First-principles data

| formula | space group | case | method | remark | ΔE_f [eV atom⁻¹] | measured |
|---|---|---|---|---|---|---|
| Ba3ZnO4 | R-3c | - | AM05 | - | -2.41 | - |
| La1 N2 O1 Ta1 | Fmmm | started as Fmmm | DFT (r2SCAN) | - | -2.25 | - |
| Cs2CuAsCl6 | Fm-3m | - | MACE-MPA-0 (machine-learned potential) | doubtful: it relaxed to a cell whose proportions differ from the given one's by over 8% | -1.29 | - |
| Fe-Pt-Ni compound Fe4Pt5Ni | P4/mmm | - | optPBE-vdW | doubtful: it includes the strain energy of another functional's geometry | -0.19 | - |
| cubic spinel zinc gallate | - | - | MS-B86bl | doubtful: it includes the strain energy of another functional's geometry | -1.65 | - |
| ruthenium gold phosphide (RuAuP) | F-43m | - | SCAN | doubtful: it includes the strain energy of another functional's geometry | 0.00 | - |
| ScTi3N4 | P63/mmc | - | DFT (r2SCAN) | - | -1.97 | - |
| SiC (silicon carbide) | Imm2 | - | rev-vdW-DF2 | - | 0.79 | SiC (phase not stated): formation enthalpy = -15 kcal/mol (298 K) |
| indium gallium phosphide (InGaP2) | R3m | R3m order with 12% unlike pairs | DFT-PBEsol | - | -0.27 | - |
| Au2 S1 Te1 | Cmc2_1 | - | hybrid DFT (HSE06) | doubtful: it includes the strain energy of another functional's geometry | 0.11 | - |
| As1 Au3 Bi1 Na2 Rb1 | R3m | - | DFT (LDA) | - | -0.33 | - |
| Au2 Mg1 Se1 Si1 Te3 | P1 | - | hybrid DFT (HSE06) | doubtful: it includes the strain energy of another functional's geometry | -0.29 | - |
| BaCaSbH | P63mc | - | DFT-PBEsol | - | -0.81 | - |
| manganese iron germanide (MnFe6Ge6) | P6/mmm | - | DFT-PBEsol | - | -0.17 | - |
| Rh-Co-Pt-Al compound Rh4CoPtAl6 | P4/mmm | - | PET-OMat-S (machine-learned potential) | - | -0.97 | - |
| barium hafnium oxide (Ba2Hf13O22) | Cmce | - | DFT (LDA) | doubtful: it includes the strain energy of another functional's geometry | -3.38 | - |
| Hg1 K1 N3 O6 | R3 | - | DFT-PBEsol | - | -0.60 | - |
| C9H8BrNTe | P-1 | - | DFT (LDA) | doubtful: it includes the strain energy of another functional's geometry | 0.06 | - |
| Ge4 Se5 Sn1 | Immm | - | OFR2 | doubtful: it includes the strain energy of another functional's geometry | -0.21 | - |
| scandium indium gallium nitride (Sc4In2GaN7) | I4mm | - | DFT-PBEsol | - | -1.13 | - |
| ZnHgSi2P4 | I-4 | - | DFT (r2SCAN) | doubtful: it includes the strain energy of another functional's geometry | -0.25 | - |
| cadmium zirconium nitride (CdZrN2) | I4_1/amd | - | PET-MAD-S 1.6 (machine-learned potential) | - | -0.92 | - |
| sodium manganese sulfide (Na2MnS2) | Ibam | - | rMS-RPBEl | not the ground state; doubtful: it includes the strain energy of another functional's geometry | -0.97 | - |
| Nb-W-Ir-Cu compound NbWIrCu | Pmm2 | - | RPA@r2SCAN | - | -0.11 | - |
| strontium gallium fluoride (SrGaF5) | Immm | - | DFT-PBEsol | - | -3.18 | - |
| Al2 As1 Ga1 N2 | P3m1 | - | hybrid DFT (HSE06) | doubtful: it includes the strain energy of another functional's geometry | -0.70 | - |
| Ni-Au-Ag-In compound Ni2AuAgIn4 | P2/m | - | DFT (r2SCAN) | - | -0.13 | - |
| Cu1 In1 S4 Sb1 | Imma | - | hybrid DFT (HSE06) | - | -0.38 | - |
| Ba1 Fe1 O6 Sb2 | R3 | - | DFT-PBEsol | - | -1.63 | - |
| lithium mercury thallium telluride (LiHg2TlTe4) | Ama2 | - | PET-OMAD-S (machine-learned potential) | - | -0.27 | - |
| Ti-In compound Ti3In2 | R-3m | - | DFT-PBEsol | - | -0.14 | - |
| Hf1 S2 Se4 Ta2 | P3m1 | - | r2SCAN+D3(BJ) | - | -1.16 | - |